Calculated properties

Task: estimate the MACE-MPA-0 (machine-learned potential) result for a neutral Sb-on-Sn antisite in cubic Sn3Sb4 [P-43m] (supercell size: 28 atoms, chemical potential limit: Sb-rich).
Answer: formation energy 0.46 eV